First-principles data

Calculations on δ-AuSn in P63/mmc (+1% biaxial strain in the (10-10) plane) with PBEsol (remark: doubtful) yield an energy relative to the unstrained structure of 0.800 meV per atom.
Calculations on Ge2SnTiO6 in P4mm, No. 99 with PBEsol yield a heat of formation of -1.76 eV/atom.
Calculations on W4As3Te2Cl3 in Pm, No. 6 with PBE+D3(BJ) yield a volume per atom of 21.4 A^3/atom.
With revPBE+D3, we obtain for ordered Cd0.5Hg0.5S in R3m, No. 160 a heat of formation of -0.51 eV/atom.